crystal, space group, case, method, remark, result
hydroxyl-covered monoclinic HfO₂(1̄11) with OH densities of 2.3 nm⁻² (terminal) and 2.3 nm⁻² (bridging), -, "intact adsorbed BCl3, surface concentration Γ = 0.76 nm⁻²", r2SCAN on r2SCAN+rVV10 geometries, a bond of the surface opens, ΔE_vac (adsorbate-covered minus adsorbate-free surface) 0.44 eV
solid Zn(tBu)2, -, "molecular solid, orthorhombic Pnma, 4 formula units per unit cell", rev-vdW-DF2, -, mass density 1.267 g/cm³; shortest cell axis length 9.456 Å; lattice constant along the cell axis of intermediate length 9.700 Å; longest lattice parameter 10.263 Å; lowest optical phonon frequency at q = 0 30 cm-1
2×1-reconstructed Si(100) with both atoms of each dimer terminated by one H apiece, -, "reaction Si-H* + SiH3Me → Si-SiH2Me* + H2 (SiH3Me = methylsilane), in-plane cell area 1.18 nm², pressure of the gas 10 Pa", transition-state theory on rev-vdW-DF2//r2SCAN+rVV10, this method missed its lab check on sticking probabilities; with estimated vibrations, log10 of the rate constant from the adsorbed state in s⁻¹ at 250 °C -8.5
gas-phase reaction TaCl4(NEtMe) → TaHCl4 + MeN=CHMe, -, -, ωB97M(2)//PBE0-D3(BJ), not checked against measurements; the saddle lies below the separated products, enthalpy of activation at 298 K (one step) 157.1 kJ/mol
amorphous InGaZnO₄ bearing 6.9 OH groups per square nanometer, -, "surface Ga atom (bonded to 4 O, and to Cl of the adsorbate; 2.0 Å below the adsorbate-free surface's top heavy atom) beside reacted TaCl5 (split into Cl4Ta (on In and O) and Cl (on Ga)), surface concentration Γ = 0.86 nm⁻²", r2SCAN ΔSCF on r2SCAN+rVV10 geometries, "its lab check passed, but had no case like this; one small patch, and a learned potential made the glass; the surface is metastable, as it has a lower form; other products may be lower", Ga 2p3/2 CLS relative to the substrate component 0.23 eV; initial-state contribution to the substrate-referenced gallium 2p3/2 binding-energy shift 0.00 eV; final-state (screening) contribution to the Ga 2p3/2 binding energy shift from the substrate line 0.23 eV
amorphous SiO2 with 4.1 OH per nm², -, "O atom (in C3H7AlO; bonded to C and Al; accepting an H bond from O) of the adsorbed product of the step O-H* + O-AlMe(OiPr)* → (O)2Al(OiPr)* + CH4 (earlier: AlMe2(OiPr) monomer binds at O-H and loses Me as CH4), coverage 0.69 per nm²", r2SCAN on r2SCAN+rVV10 geometries, "one small patch, and a learned potential made the glass; the surface is metastable, as it has a lower form; the product may have lower forms", "ground-state Bader charge of O -1.39 e; final-state partial charge on O from Bader analysis, including the charge of the core hole -0.78 e; adsorbate Bader electron gain in the core-hole state (overstates charge transfer) 0.14"
Mo(110) (clean surface), -, "ordered monolayer of the thiol C12H26S (R-SH → RS* + ½ H2, R = dodecyl), 3.58 × 10¹⁴ molecules/cm², 1 per cell", r2SCAN+rVV10 on rev-vdW-DF2 geometries, not checked against measurements, monolayer formation energy per molecule from the uncoated substrate and the vapor (negative values favorable) -3.62 eV; surface work function prior to functionalisation 4.76 eV
amorphous Al₂O₃ surface bearing 7.2 OH groups per nm², -, "reaction Mo(C6H6)2 → Mo(C6H6)* + C6H6, in-plane cell area 1.11 nm², pressure of the gas 10 Pa", transition-state theory on HSE06-D3(BJ)//r2SCAN+rVV10, r2SCAN+rVV10 missed its lab check on sticking probabilities; a higher saddle may lie on the way; a lower path may exist; a structure isn't fully relaxed; an upper limit; one patch of a glass that a learned potential made; the slab has a lower form, log10 of the reactive uptake coefficient at 250 °C -11.4
gas-phase reaction RhF2 → RhF + F, -, -, ωB97M(2)//PBE0-D3(BJ), not checked against measurements; spin-orbit coupling is treated only roughly; the program warned about an electronic state, bond strength as the dissociation enthalpy at T = 298 K 432.5 kJ/mol
crystalline InAs (F-43m) containing 6.25 S_As impurities per hundred As sites (1.1×10²¹ cm⁻³), -, "periodic doping, neutral charge state, lattice vectors held at pristine r2SCAN+rVV10 values, SOC off", TASK on r2SCAN geometries, the same calculation in HSE06 missed its lab check, calculated doping-induced change in the separation of the host-like conduction and valence band edges -0.055 eV
reaction step from RuCl₂(CO)₃* and BH₂* to RuCl(CO)₃* and BH₂Cl* on the Ru(0001) facet, -, -, RPBE//rev-vdW-DF2, this method puts whole depositions too far uphill, "surface reaction energy ΔE, each adsorbate in its own cell -0.34 eV"
aqueous oxidation of the Si-Si bond of SiH(OH)-SiH2 in the ring SiH(OH)(SiH2)4 (a cluster model of amorphous silicon) by peracetic acid, -, "3 additional explicit water molecules, 1 M etchant, stepwise oxidation", ωB97M-V/SMD//B3LYP-D4, this method missed its lab check, "electronic energy of the pre-reaction complex with respect to the separated reactants -46.8 kJ/mol; electronic energy of the Si–O bond-forming first transition state with respect to the separated reactants 3.1 kJ/mol; ΔE_elec of the intermediate (adduct) vs. separated reactants -5.1 kJ/mol; electronic energy of the second transition state relative to the separated reactants (Si-O forms, Si-Si breaks and O-O breaks) 11.3 kJ/mol; electronic energy of the exit-channel complex relative to the separated-reactant asymptote -579.3 kJ/mol"
gas-phase reaction In(nPr)Cl2 → InHCl2 + propene, -, -, ωB97M-V//PBE0-D3(BJ), not checked against measurements, enthalpy of activation at 298 K (one step) 187.7 kJ/mol; one-step activation free energy at 298 K and 1 bar 192 kJ/mol; one-step activation free energy at 500 K and 1 bar 193 kJ/mol; one-step activation free energy at 700 K and 1 bar 195 kJ/mol
zincblende Ga₀.₇₅Sc₀.₂₅N with 2.08% Y cation substitution, -, "zero stress, one Ga₃₅Sc₁₂YN₄₈ special quasirandom structure (SQS)", LDA, not checked against measurements, total energy difference with respect to the wurtzite phase 53.7 meV per formula unit
clean (101̄0) facet of wurtzite-structure ZnO, -, "reaction ZnCl2(CO)2* + 2 H* (on O) → Zn vacancy holding 2 H + ZnCl2(CO)2(g) at a top Zn atom (originally bonded to 3 O), 1.34 nm² supercell", r2SCAN+rVV10, not checked against measurements; a state may be metastable, desorption energy of the volatile etch product 3.16 eV
low-k organosilicate glass (SiCOH) with a 2:3 CH3:Si ratio (Si₂₇C₁₈O₄₅H₅₄ supercell), -, "one HF molecule, at the bottleneck in one periodic cell, closest contact 1.87 Å between H of the gas and H of the glass, opening centred 2.19 Å from the nearest atom of the undisturbed structure", rev-vdW-DF2 on r2SCAN+rVV10 geometries, not checked against measurements; the glass is a bond-switching model; a lower path may be missing, "bottleneck energy of the easiest permeation path through the glass, relative to the permeant in vacuum -0.15 eV; overall diffusion barrier along the optimal minimum-energy path (MEP) through the glass, referenced to the lowest-energy site 0.41 eV"
a free-standing (001) film of 6 cation layers cut from monoclinic (P21/c) Hf0.5Zr0.5O2, -, "Hf and Zr in alternate planes, with 1 × (O replaced by 2 Cl) on each face per 27 Å² cell", r2SCAN+rVV10, not checked against measurements, average metal–oxygen bond distance for O bonded to 4 cations on the side with the higher vacuum level 2.19 Å; mean Bader charge q_B of oxygen with 4 cation neighbours at the face where the vacuum level is higher -1.34 e
"bare NiSi(010), in the setting Pnma, whose b is the shortest axis", -, "N atom (bonded to 3 C and Al) of intact adsorbed AlH3(NMe3), coverage 0.89 per nm²", RPBE ΔSCF on r2SCAN+rVV10 geometries, "its lab check passed, but had no case like this; the thin slab distorts; the surface is metastable, as it has a lower form; at best metastable, as a reacted form is lower; the hole is probably overscreened in this small cell", "N 1s binding energy (referenced to the Fermi level, calibrated to one measured line) 402.09 eV"
monoclinic (P21/c) HfO2 with Al on 6.25% of the cation sites and Ta on 6.25% of the cation sites, -, "clamped to the polar phase's (001) plane at +2% biaxial strain, in its own lowest orientation, one quasi-random Hf28Al2Ta2O64 cell", HSE06 on r2SCAN+rVV10 geometries, not checked against measurements, calculated bandgap (counting any defect levels) 5.25 eV
Cl at the Σ5 (001) twist GB in fcc Rh, -, solute concentration at the boundary of 1 atom/0.72 nm², r2SCAN, not checked against measurements, "surface binding energy of the solute relative to a substitutional site in bulk Rh, negative for binding, for the site inherited from the cleaved boundary -4.81 eV"
polar orthorhombic (Pca21) Hf0.5Zr0.5O2 with Sc on 6.25% of the cation sites and compensating vacancies on 1.56% of the O sites, -, "(111) film at 0% biaxial strain, one quasi-random Hf15Zr15Sc2O63 cell, single domain, axis 1 the long one and 3 along the polarization as counted from fluorite", PBEsol, not checked against measurements, piezoelectric modulus e33 -1.18 C m⁻²; piezoelectric modulus e31 -1.26 C m⁻²; piezoelectric modulus e32 -1.43 C m⁻²; piezoelectric modulus e15 -0.19 C m⁻²; piezoelectric modulus e24 0.71 C m⁻²
cubic RuAl, "Pm3̄m, #221", W incorporated on the Ru sublattice, r2SCAN, not checked against measurements, "ΔE_f relative to the most stable W site (Ru-rich limit set by E_f = 0 for a native defect) 3.10 eV; ΔE_f relative to the most stable W site (Al-rich limit set by E_f = 0 for a native defect) 1.20 eV; defect formation energy relative to the lowest-energy W site, with chemical potentials halfway between their extremes 2.15 eV"
(0001) surface of β-Si₃N₄ with NH₂ and NH coverages of 6.0 and 6.0 nm⁻², -, "N atom (in C4H12HfN2; bonded to 2 C and Hf; one of 2 alike) of the adsorbed product of the step N-H* + N-Hf(NMe2)3* → (N)2Hf(NMe2)2* + HNMe2 (earlier: Hf(NMe2)4 binds at N-H and loses NMe2 as HNMe2), surface concentration Γ = 0.67 nm⁻²", r2SCAN ΔSCF on r2SCAN+rVV10 geometries, not checked against measurements; the product may have lower forms, "N 1s BE shift from N attached to 2 C and one Hf in TDMAHf vapor -1.33 eV; initial-state term of ΔE_B(N 1s), referenced to N coordinated to 2 C and Hf in the free Hf(NMe₂)₄ molecule -0.51 eV; N 1s binding-energy shift due to final-state effects, relative to nitrogen bonded to 2 C and Hf in gaseous tetrakis(dimethylamido)hafnium -0.82 eV"
gaseous IrO2(OH)2, -, name: dihydroxodioxoiridium, ωB97X-D3(BJ), -, energy of zero-point vibrations 0.949 eV; lowest harmonic vibrational frequency 111 cm-1; maximum harmonic vibrational wavenumber 3847 cm-1